Computed values

When Ti4Mn (R-3c, rhombohedral) is calculated with r2SCAN, the average volume per atom is 17 Å³ per atom. We ran r²SCAN+rVV10 on Cr2SnSe5 (P-6m2, hexagonal) and found that its E_f is -0.6 eV/atom. When Ni3TiO5 (P21/c, monoclinic) is calculated with r²SCAN+U, the net magnetization is 0.0 μB per atom. When VNi3P3 (Pbca) is calculated with r²SCAN+rVV10, the ρ_calc is 6.21 g/cm³, the energy above the convex hull of competing phases is 56 meV per atom, the energy of cohesion is 4.92 eV/atom and the density of states at the Fermi level is 0.32 per eV per atom. When Ag2InSbO6 (P-1, triclinic) is calculated with r²SCAN+rVV10, the E_f is -1.1 eV/atom. When FeCrO3 (R-3, rhombohedral) is calculated with r²SCAN+U, the shear modulus G is 103 GPa and the elastic modulus (E) is 267 GPa. We ran r2SCAN on NaCaSb (Pnma, orthorhombic) and found that its E_f is -0.9 eV/atom. When Li12AgTi5Si6O29 (P4mm, tetragonal) is calculated with HSE06, the average volume per atom is 10 Å³ per atom. We ran r2SCAN on the (011) surface plane of kappa-aluminum(III) oxide (remark: may be polar) and found that its E_surf is 1.6 J m-2. Experiment gives Al2O3 (phase not stated) a mean surface energy of 0.905 J/m² (polycrystal). When Mn4BeAlB4 (Immm, orthorhombic) is calculated with r2SCAN, the average volume per atom is 9 Å³ per atom. When SrNbWO6 (Amm2, orthorhombic) is calculated with r2SCAN (remark: the magnetic order is undecided), the net magnetization is 0.0 μB per atom. We ran r2SCAN on Sc3Ni4Pd8In (I4/mmm, tetragonal) and found that its E_f is -0.6 eV/atom. We ran r2SCAN on CaCuZnMnSe4 (R3m, rhombohedral) and found that its ρ_calc is 4.77 g/cm³, its energy above the convex hull of competing phases is 99 meV per atom, its energy of cohesion is 3.58 eV/atom and its density of states at the Fermi level is 0.40 per eV per atom. We ran r2SCAN on BaNiAlSi2 (R-3m, rhombohedral) and found that its average volume per atom is 21 Å³ per atom. When Sr4Y2(Se2)(P2Se6)Se4 (P1, triclinic) is calculated with r2SCAN, the average volume per atom is 31 Å³ per atom. When BiCu2O2(PO4) (Pnma) is calculated with r²SCAN+U, the E_f is -1.6 eV/atom. When potassium tetrafluoroferrate(III) (Pnma, orthorhombic) is calculated with r²SCAN+U, the highest magnetic moment on any atom is 4.03 μB, the volume magnetization μ0M is 0.00 T and the magnetic energy difference ΔE = E_other − EFM (lowest-energy other order) is -87 meV per magnetic atom. We ran r²SCAN+rVV10 on the (210) surface plane of Sn4PoSe3 (Pm-3m, cubic) (remark: perhaps lowered by a distortion) and found that its E_surf is 0.3 J m-2. We ran r²SCAN+rVV10 on the (103) surface plane of CdIn2SnBi4 (I-42m, tetragonal) and found that its E_surf is 0.5 J m-2. When Ga4GeSb2Se (I-42m, tetragonal) is calculated with r²SCAN+rVV10, the average volume per atom is 26 Å³ per atom. When CuMg2AlTe4 (I-42m, tetragonal) is calculated with r²SCAN+rVV10, the average volume per atom is 30 Å³ per atom. When the (100) surface plane of niobium oxide phosphate (P41212, tetragonal) is calculated with r2SCAN, the ionisation energy is 8.8 eV. When Nb2V5O10 (P-1) is calculated with r2SCAN, the shear modulus G is 62 GPa and the elastic modulus (E) is 152 GPa. We ran r2SCAN on D019 Co3Pt (P63/mmc) and found that its shear modulus G is 97 GPa and its elastic modulus (E) is 255 GPa.